| Formula | Symmetry | lab value | Functional | Result |
|---|---|---|---|---|
| Zn4Si2O7(OH)2·H2O | Imm2 | density 3.5 g/cm³ (hemimorphite, specific gravity of mineral) | r2SCAN+rVV10 | density 3.52 g/cc; decomposition energy ΔEd (compound minus competing phases) 18 meV/atom; cohesive energy of the solid 4.59 eV/atom |
| InBa2O3F | P4/nmm | - | AMSET without the carriers' screening of phonons (r2SCAN's bands fitted to HSE06's, with spin-orbit coupling) | ratio of POP to total scattering rate for holes in the pristine crystal at T = 900 K 99 %; p-type power factor anisotropy at 900 K (AMSET, best-axis peak over worst-axis value at the same doping) 1000; p-type PF_max (AMSET, best axis, 900 K) 3.2 μW/(cm K²); AMSET-predicted p-type electrical conductivity at a carrier density of 10¹⁹ cm⁻³ and T = 900 K 3 S/cm; hole mobility at p = 10¹⁹ cm⁻³ and 900 K (AMSET) 2 cm²/(V s) |